Computed values

1. ordered Hf0.75Zr0.25GeSb in I4mm, #107, at 1 GPa: DFT (r2SCAN) calculated band gap 0.00 eV
2. Zn2SSe in I-42d, +0.5% biaxial strain in the (110) plane: DFT (PBEsol) lowest optical phonon at the zone centre (negative if imaginary) 76.31 cm⁻¹
3. Ti2TaAl3 in Cmmm: DFT (r2SCAN) volume 16.2 Å³ per atom
4. SrNiCuSi in P-6m2, #187: DFT (r2SCAN) volume 18.9 Å³ per atom